Relaxed structures from a DFT study of As on Ga's site at the Ga core of the 90° Shockley partial in GaP (F-43m)

They can include metastable forms and reference structures, such as a clean host or a free molecule. Learned potentials proposed many of the starting structures, and made any amorphous part.

The defect in the dipole's cell (AsGa287P288), relaxed in r2SCAN:
576
Lattice="18.8726 -18.9398 0.0166 21.1277 18.9398 -0.0294 0 0 15.4207" pbc="T T T"
Ga 21.845 -15.377 0.016
P 15.071 -13.007 0.011
P 21.748 -13.015 0.007
Ga 17.305 -12.216 0.012
P 17.276 -9.851 0.007
P 10.558 -9.85 0.022
Ga 19.507 -9.068 0.005
P 19.545 -6.704 0.003
Ga 28.375 -5.968 0.017
Ga 8.252 -5.883 0.017
Ga 21.773 -5.915 -0.001
P 28.438 -3.599 0.013
P 34.828 -3.648 -0.008
P 8.16 -3.532 0.024
Ga 3.653 -2.755 0.022
Ga 1.053 0.399 0.008
P 34.079 2.718 0.004
P 7.316 2.766 0.01
P 20.335 2.759 -0.011
P 13.805 2.865 -0.006
Ga 15.997 3.598 -0.006
Ga 22.576 3.562 -0.011
Ga 36.305 3.569 -0.011
P 16.07 5.942 0.002
P 22.682 5.922 -0.005
P 29.433 5.869 0.034
Ga 18.276 6.718 -0.005
Ga 24.922 6.704 0.002
Ga 31.678 6.697 0.002
P 11.666 9.035 -0.015
P 18.294 9.071 0
P 24.952 9.069 -0.001
Ga 13.874 9.803 0.023
Ga 20.503 9.867 -0.007
Ga 27.187 9.863 0.013
P 20.461 12.228 -0.01
P 27.155 12.229 0
Ga 16.044 12.942 -0.008
Ga 22.676 13.021 -0.011
P 22.563 15.382 -0.02
Ga 18.119 16.15 -0.02
P 3.302 -0.399 0.06
P 9.66 -0.44 0.126
Ga 7.515 0.388 0.144
Ga 29.416 3.48 0.088
P 13.848 12.152 0.065
Ga 30.657 -2.895 0.222
Ga 13.327 0.568 0.24
P 31.259 -0.601 0.746
Ga 11.161 0.579 1.456
P 33.324 -0.598 1.644
P 11.784 -3.44 1.81
Ga 23.411 0.406 1.849
P 16.32 -16.167 1.936
Ga 18.539 -15.368 1.941
P 18.427 -13.009 1.937
P 25.036 -12.98 1.916
Ga 13.913 -12.243 1.94
Ga 20.646 -12.223 1.935
P 13.907 -9.856 1.931
P 20.613 -9.862 1.93
P 27.22 -9.875 1.906
Ga 16.154 -9.062 1.936
Ga 22.827 -9.071 1.928
Ga 29.438 -9.148 1.923
P 29.43 -6.812 1.931
P 16.194 -6.69 1.935
P 22.857 -6.712 1.926
P 9.449 -6.627 1.941
Ga 18.442 -5.91 1.931
Ga 25.074 -5.941 1.921
Ga 11.714 -5.817 1.885
P 25.168 -3.577 1.918
P 18.571 -3.545 1.929
Ga 33.747 -2.921 1.932
Ga 27.38 -2.824 1.933
Ga 14.129 -2.696 1.905
Ga 20.82 -2.748 1.919
P 27.707 -0.463 1.864
P 21.148 -0.394 1.892
Ga 16.836 0.394 1.941
Ga 37.752 0.413 1.892
P 4.055 2.766 1.932
P 10.569 2.84 1.854
P 17.045 2.758 1.92
P 23.701 2.759 1.905
Ga 32.838 3.44 1.933
Ga 25.979 3.525 1.916
Ga 6.225 3.615 1.908
Ga 19.258 3.556 1.921
Ga 12.729 3.676 1.9
P 32.793 5.844 1.92
P 19.361 5.917 1.923
P 26.056 5.899 1.923
P 12.77 6.001 1.923
Ga 8.37 6.721 1.861
Ga 14.984 6.718 1.93
Ga 21.58 6.716 1.923
P 14.986 9.06 1.947
P 21.611 9.079 1.924
P 28.335 9.069 1.94
Ga 17.188 9.845 1.929
Ga 23.837 9.873 1.925
P 17.147 12.199 1.93
P 23.805 12.238 1.921
Ga 19.343 13.004 1.92
Ga 26.033 13.047 1.929
P 19.229 15.363 1.908
Ga 21.422 16.171 1.906
P 21.105 18.534 1.904
Ga 9.439 -9.02 1.955
Ga 31.625 -6.06 2.036
P 4.814 -3.53 1.958
Ga 7.051 -2.676 1.982
P 14.64 -0.38 1.962
Ga 4.375 0.405 2.016
Ga 28.311 6.679 1.966
P 30.491 2.657 2.066
P 31.585 -3.72 2.169
P 6.622 -0.338 2.151
Ga 29.859 0.367 2.374
P 11.398 -0.355 3.628
Ga 26.601 0.385 3.743
Ga 34.3 0.39 3.717
Ga 26.117 -9.118 3.838
P 26.117 -6.776 3.849
P 12.818 -6.637 3.841
P 28.329 -3.77 3.848
P 21.894 -3.555 3.846
Ga 24.119 -2.768 3.842
Ga 10.77 -2.638 3.78
P 24.394 -0.409 3.815
P 36.596 -0.41 3.764
P 34.05 2.74 3.839
P 13.762 2.77 3.812
P 20.358 2.762 3.842
P 7.281 2.893 3.843
Ga 15.966 3.548 3.846
Ga 22.596 3.56 3.838
Ga 36.299 3.558 3.828
Ga 9.475 3.673 3.774
P 22.7 5.927 3.845
P 9.465 6.006 3.794
Ga 11.673 6.747 3.845
Ga 24.939 6.718 3.848
P 24.978 9.093 3.848
P 20.452 12.217 3.848
P 27.22 12.297 3.848
Ga 22.664 13.011 3.846
P 22.54 15.369 3.838
Ga 18.12 16.172 3.827
P 19.639 -16.172 3.872
Ga 21.844 -15.372 3.876
P 15.067 -13.018 3.863
P 21.741 -13.017 3.865
Ga 17.303 -12.225 3.863
Ga 23.946 -12.227 3.858
P 10.56 -9.863 3.875
P 17.277 -9.86 3.86
P 23.907 -9.875 3.855
Ga 19.509 -9.074 3.858
Ga 12.796 -9.025 3.858
P 19.547 -6.711 3.855
Ga 28.336 -6.092 3.858
Ga 15.084 -5.874 3.865
Ga 21.773 -5.917 3.852
Ga 8.339 -5.759 3.873
P 34.837 -3.618 3.877
P 15.191 -3.506 3.869
P 8.363 -3.344 3.875
Ga 3.62 -2.766 3.871
Ga 17.48 -2.739 3.859
P 3.249 -0.412 3.896
P 17.852 -0.392 3.895
Ga 1.04 0.404 3.86
Ga 13.595 0.393 3.904
Ga 20.099 0.404 3.854
P 27.076 2.715 3.869
P 16.052 5.909 3.855
P 29.427 5.861 3.919
Ga 18.262 6.696 3.851
Ga 31.679 6.682 3.857
P 11.665 9.081 3.852
P 18.285 9.054 3.853
Ga 13.886 9.804 3.881
Ga 20.494 9.856 3.851
Ga 27.218 9.908 3.859
P 13.867 12.14 3.923
Ga 16.047 12.963 3.864
Ga 29.401 3.472 3.984
Ga 30.444 -2.923 4.099
Ga 7.72 0.579 4.077
P 29.878 -0.614 4.642
Ga 9.939 0.579 5.141
P 27.803 -0.606 5.511
P 33.421 -0.462 5.693
Ga 37.717 0.405 5.712
P 10.523 2.825 5.67
Ga 12.728 3.579 5.739
Ga 8.367 6.743 5.732
P 16.297 -16.172 5.791
Ga 18.524 -15.376 5.798
P 18.418 -13.015 5.796
P 25.039 -12.979 5.797
Ga 13.948 -12.21 5.794
Ga 20.639 -12.229 5.795
P 20.605 -9.867 5.79
P 27.219 -9.855 5.772
P 13.927 -9.838 5.784
Ga 16.169 -9.057 5.788
Ga 22.821 -9.08 5.784
Ga 29.435 -9.118 5.797
Ga 9.441 -9.024 5.801
P 29.429 -6.781 5.807
P 16.209 -6.693 5.782
P 22.845 -6.723 5.783
P 9.451 -6.629 5.798
Ga 25.062 -5.967 5.779
Ga 18.454 -5.912 5.783
Ga 11.713 -5.817 5.786
P 18.587 -3.552 5.778
P 25.134 -3.612 5.778
P 4.8 -3.549 5.787
P 11.775 -3.43 5.782
Ga 27.343 -2.915 5.759
Ga 20.831 -2.752 5.777
Ga 33.73 -2.829 5.789
Ga 7.02 -2.689 5.782
Ga 14.101 -2.681 5.819
P 21.162 -0.399 5.782
Ga 4.288 0.4 5.825
Ga 16.741 0.403 5.826
Ga 23.39 0.417 5.763
P 4.061 2.769 5.786
P 17.045 2.76 5.774
P 23.686 2.769 5.775
Ga 32.92 3.546 5.806
Ga 6.24 3.612 5.789
Ga 19.266 3.55 5.769
Ga 25.948 3.554 5.772
P 12.755 5.935 5.755
P 19.365 5.915 5.776
P 26.046 5.919 5.784
P 32.843 5.913 5.783
Ga 14.966 6.695 5.783
Ga 21.585 6.71 5.773
Ga 28.298 6.704 5.82
P 14.98 9.044 5.805
P 21.613 9.074 5.776
P 28.331 9.086 5.794
Ga 17.186 9.83 5.781
Ga 23.839 9.865 5.776
P 17.152 12.183 5.781
P 23.803 12.23 5.77
Ga 19.343 13.008 5.773
Ga 26.03 13.032 5.769
P 19.226 15.372 5.761
Ga 21.421 16.178 5.764
P 21.1 18.541 5.753
Ga 31.635 -6.044 5.862
P 31.603 -3.702 5.948
P 6.478 -0.374 5.858
P 14.472 -0.336 5.926
P 30.685 2.704 5.926
Ga 31.282 0.409 6.229
P 9.762 -0.393 7.306
Ga 10.406 -2.671 7.607
P 24.549 -0.408 7.63
Ga 26.853 0.389 7.581
Ga 34.529 0.376 7.578
Ga 9.497 3.647 7.6
P 9.462 5.982 7.649
P 19.642 -16.174 7.726
Ga 21.85 -15.378 7.728
P 15.071 -13.007 7.726
P 21.75 -13.015 7.723
Ga 17.305 -12.216 7.726
Ga 23.949 -12.197 7.717
P 10.559 -9.852 7.733
P 17.276 -9.851 7.722
P 23.922 -9.845 7.714
Ga 19.508 -9.068 7.719
Ga 26.137 -9.075 7.702
Ga 12.802 -9.042 7.715
P 12.842 -6.665 7.697
P 19.546 -6.703 7.717
P 26.158 -6.72 7.711
Ga 28.375 -5.966 7.729
Ga 8.265 -5.874 7.726
Ga 15.103 -5.897 7.713
Ga 21.774 -5.915 7.713
P 28.437 -3.597 7.724
P 34.829 -3.645 7.703
P 8.176 -3.515 7.721
P 15.236 -3.538 7.708
P 21.899 -3.549 7.71
Ga 17.505 -2.753 7.71
Ga 24.129 -2.757 7.702
Ga 3.657 -2.75 7.726
P 17.855 -0.406 7.718
P 36.731 -0.419 7.67
Ga 1.055 0.402 7.736
Ga 20.08 0.406 7.698
P 27.113 2.736 7.675
P 34.078 2.719 7.717
P 7.341 2.779 7.691
P 20.346 2.762 7.704
P 13.842 2.904 7.683
Ga 16.028 3.621 7.697
Ga 22.583 3.565 7.702
Ga 36.304 3.57 7.704
P 22.687 5.925 7.707
P 29.432 5.869 7.744
P 16.085 5.961 7.709
Ga 11.676 6.715 7.678
Ga 18.288 6.729 7.704
Ga 24.926 6.708 7.713
Ga 31.678 6.695 7.712
P 11.669 9.053 7.695
P 18.301 9.081 7.711
P 24.957 9.074 7.709
Ga 13.878 9.813 7.732
Ga 20.509 9.873 7.704
Ga 27.193 9.87 7.721
P 20.465 12.233 7.701
P 27.164 12.238 7.705
Ga 16.046 12.946 7.703
Ga 22.68 13.026 7.699
P 22.566 15.386 7.691
Ga 18.119 16.152 7.692
P 3.309 -0.394 7.793
Ga 7.59 0.398 7.757
Ga 29.416 3.479 7.799
P 13.85 12.16 7.776
Ga 30.656 -2.895 7.933
Ga 13.442 0.602 7.861
P 31.257 -0.601 8.458
Ga 11.198 0.601 8.803
P 33.321 -0.599 9.355
P 11.77 -3.407 9.5
P 10.577 2.822 9.478
P 16.323 -16.166 9.649
P 18.428 -13.009 9.65
P 25.048 -12.995 9.631
Ga 20.647 -12.223 9.648
P 20.614 -9.863 9.643
P 27.22 -9.867 9.625
Ga 22.828 -9.071 9.642
Ga 29.44 -9.146 9.636
P 29.43 -6.81 9.644
P 22.858 -6.713 9.639
P 9.451 -6.626 9.649
Ga 18.443 -5.91 9.646
Ga 25.074 -5.941 9.637
Ga 11.709 -5.798 9.591
P 25.169 -3.578 9.631
Ga 33.747 -2.921 9.643
Ga 27.381 -2.824 9.646
Ga 14.123 -2.684 9.605
Ga 20.821 -2.748 9.635
P 27.707 -0.462 9.577
P 21.153 -0.394 9.62
Ga 23.414 0.406 9.568
Ga 37.753 0.415 9.61
P 4.08 2.761 9.639
P 17.048 2.763 9.628
P 23.702 2.76 9.62
Ga 32.837 3.441 9.644
Ga 25.98 3.526 9.628
Ga 6.254 3.594 9.602
Ga 19.261 3.558 9.633
Ga 12.731 3.676 9.584
P 32.793 5.844 9.632
P 19.363 5.92 9.634
P 26.057 5.9 9.635
P 12.77 6.001 9.622
Ga 8.373 6.733 9.581
Ga 14.985 6.719 9.635
Ga 21.582 6.719 9.635
P 21.615 9.083 9.634
P 28.335 9.071 9.65
Ga 17.189 9.847 9.639
Ga 23.841 9.877 9.636
P 17.148 12.201 9.64
P 23.812 12.244 9.63
Ga 19.345 13.005 9.63
Ga 26.042 13.05 9.635
P 19.232 15.365 9.619
Ga 21.426 16.172 9.617
P 21.108 18.533 9.625
Ga 18.543 -15.367 9.655
Ga 13.912 -12.242 9.655
P 13.907 -9.855 9.651
Ga 16.154 -9.062 9.651
Ga 9.441 -9.02 9.664
P 16.195 -6.69 9.655
Ga 31.626 -6.06 9.748
P 4.826 -3.523 9.66
P 18.573 -3.546 9.65
Ga 7.063 -2.689 9.69
P 14.618 -0.367 9.662
Ga 4.466 0.407 9.708
Ga 16.824 0.4 9.654
Ga 28.312 6.68 9.676
P 14.987 9.061 9.655
P 6.775 -0.327 9.826
P 30.49 2.657 9.777
P 31.584 -3.72 9.881
Ga 29.858 0.367 10.086
P 11.244 -0.278 11.006
Ga 34.296 0.39 11.428
Ga 9.506 3.629 11.426
Ga 10.736 -2.59 11.462
P 24.398 -0.41 11.53
P 36.591 -0.413 11.473
Ga 13.462 0.398 11.547
Ga 26.603 0.386 11.456
P 34.049 2.74 11.55
P 13.744 2.769 11.503
Ga 15.954 3.546 11.548
Ga 36.299 3.557 11.539
P 9.478 5.972 11.497
P 22.552 15.373 11.546
Ga 18.12 16.17 11.537
P 19.653 -16.173 11.58
Ga 21.861 -15.378 11.584
P 15.067 -13.018 11.576
P 21.747 -13.021 11.575
Ga 17.302 -12.224 11.575
Ga 23.952 -12.234 11.567
P 10.559 -9.858 11.586
P 17.278 -9.86 11.573
P 23.911 -9.881 11.566
Ga 19.508 -9.074 11.569
Ga 26.12 -9.121 11.558
Ga 12.789 -9.006 11.57
P 26.118 -6.779 11.564
P 19.548 -6.711 11.568
P 12.806 -6.609 11.555
Ga 28.337 -6.094 11.571
Ga 15.076 -5.858 11.576
Ga 21.773 -5.917 11.564
Ga 8.338 -5.773 11.584
P 28.33 -3.772 11.56
P 21.895 -3.556 11.559
P 34.836 -3.621 11.587
P 15.169 -3.488 11.582
P 8.354 -3.36 11.583
Ga 3.637 -2.765 11.581
Ga 24.12 -2.768 11.554
Ga 17.465 -2.733 11.571
P 3.311 -0.405 11.586
P 17.816 -0.385 11.617
Ga 1.079 0.405 11.559
Ga 20.076 0.405 11.572
P 27.077 2.716 11.581
P 20.35 2.762 11.557
P 7.312 2.879 11.562
Ga 22.591 3.559 11.551
P 16.045 5.906 11.562
P 22.697 5.926 11.557
P 29.427 5.863 11.63
Ga 11.677 6.735 11.55
Ga 18.257 6.695 11.56
Ga 24.937 6.717 11.56
Ga 31.679 6.685 11.568
P 11.666 9.071 11.563
P 18.284 9.053 11.563
P 24.976 9.092 11.559
Ga 13.885 9.798 11.592
Ga 20.494 9.857 11.562
Ga 27.217 9.906 11.57
P 13.867 12.135 11.634
P 20.455 12.218 11.557
P 27.218 12.294 11.559
Ga 16.046 12.96 11.574
Ga 22.669 13.013 11.555
Ga 29.401 3.474 11.695
Ga 30.444 -2.924 11.811
Ga 7.784 0.596 11.834
P 29.879 -0.615 12.353
As 10.105 0.445 12.956
P 27.804 -0.607 13.222
P 33.418 -0.465 13.403
Ga 37.724 0.403 13.412
P 10.506 2.773 13.353
Ga 8.383 6.71 13.444
P 21.112 18.54 13.444
P 16.301 -16.174 13.497
Ga 18.528 -15.378 13.503
P 18.419 -13.017 13.504
P 25.045 -12.987 13.506
Ga 13.946 -12.205 13.502
Ga 20.64 -12.23 13.502
P 20.606 -9.869 13.498
P 27.225 -9.88 13.483
P 13.924 -9.831 13.49
Ga 16.167 -9.051 13.496
Ga 22.82 -9.081 13.491
Ga 29.436 -9.128 13.509
Ga 9.441 -9.021 13.512
P 29.429 -6.789 13.518
P 16.205 -6.686 13.489
P 22.846 -6.725 13.492
P 9.447 -6.627 13.511
Ga 25.062 -5.967 13.491
Ga 18.45 -5.909 13.492
Ga 11.692 -5.764 13.492
P 4.803 -3.551 13.502
P 25.135 -3.613 13.49
P 18.579 -3.549 13.485
P 11.72 -3.357 13.501
Ga 27.343 -2.916 13.47
Ga 20.826 -2.752 13.486
Ga 33.729 -2.831 13.499
Ga 7.03 -2.714 13.501
Ga 14.056 -2.659 13.526
P 21.154 -0.4 13.49
Ga 4.33 0.398 13.532
Ga 16.642 0.407 13.526
Ga 23.384 0.417 13.473
P 4.075 2.765 13.498
P 17.016 2.757 13.484
P 23.683 2.769 13.486
Ga 12.735 3.54 13.453
Ga 19.246 3.545 13.48
Ga 32.92 3.548 13.516
Ga 6.254 3.606 13.514
Ga 25.947 3.553 13.483
P 12.739 5.903 13.467
P 19.355 5.91 13.486
P 26.045 5.919 13.494
P 32.842 5.915 13.493
Ga 14.954 6.676 13.494
Ga 21.578 6.707 13.484
Ga 28.298 6.705 13.531
P 14.973 9.029 13.515
P 21.61 9.071 13.486
P 28.33 9.087 13.505
Ga 17.18 9.822 13.491
Ga 23.836 9.863 13.487
P 17.15 12.176 13.491
P 23.802 12.228 13.481
Ga 19.341 13.005 13.483
Ga 26.03 13.028 13.484
P 19.228 15.37 13.469
Ga 21.425 16.176 13.472
Ga 31.634 -6.049 13.573
P 6.543 -0.382 13.582
P 14.326 -0.306 13.624
P 30.686 2.705 13.636
P 31.603 -3.706 13.658
Ga 31.281 0.409 13.94
P 24.549 -0.408 15.337
Ga 26.853 0.389 15.29
Ga 34.531 0.375 15.284
Ga 9.492 3.56 15.347
P 19.64 -16.176 15.432
Ga 23.945 -12.193 15.421
P 23.922 -9.843 15.419
Ga 26.14 -9.082 15.407
Ga 12.798 -9.031 15.418
P 12.833 -6.65 15.392
P 26.16 -6.725 15.418
Ga 15.096 -5.887 15.417
P 15.218 -3.526 15.405
P 21.898 -3.55 15.416
Ga 24.128 -2.756 15.41
Ga 17.49 -2.75 15.413
Ga 10.371 -2.648 15.415
P 17.819 -0.4 15.4
P 36.735 -0.421 15.371
Ga 20.055 0.404 15.393
P 27.114 2.736 15.384
P 9.469 5.919 15.359
Ga 11.671 6.693 15.395
